DFT results

According to PBEsol, Ru5Rh intermetallic (space group No. 12) has a shortest distance between two atoms of 2.610 Å. According to HSE06@PBE, In2GaAl2As5 (space group Cm) has a computed smallest direct gap of 1.295 eV. According to r2SCAN, the (100) surface of yttrium scandium indium nitride (YSc2In3N6) (space group No. 12) (slab thickness = 7.0 Å) has an ionization potential of 4.34 eV. At the mBJ level, lanthanum lutetium aluminum oxide (LaLu5Al2O12) (space group No. 8) (remark: doubtful) shows a hole mass (harmonic mean over directions) of 2.671 m_e.